Calculated properties

Crystal; Space group; Functional; Result
Re2O4Cl5; P1, triclinic; r2SCAN+rVV10; "mean Re on-site force constant 909 N/m; mean O on-site force constant 342 N/m; mean Cl on-site force constant 114 N/m"
SrGaSbO5; C2/c, monoclinic; r2SCAN meta-GGA; "mean Sr on-site force constant 132 N/m; mean Ga on-site force constant 360 N/m; mean Sb on-site force constant 595 N/m; mean O on-site force constant 235 N/m"
CuPt2RhO6; Cmmm, orthorhombic; r2SCAN meta-GGA; "mean Cu on-site force constant 99 N/m; mean Pt on-site force constant 631 N/m; mean Rh on-site force constant 408 N/m; mean O on-site force constant 263 N/m"
SrInAlTe4; P4/nbm, tetragonal; r2SCAN+rVV10; "mean Sr on-site force constant 46 N/m; mean In on-site force constant 117 N/m; mean Al on-site force constant 130 N/m; mean Te on-site force constant 92 N/m"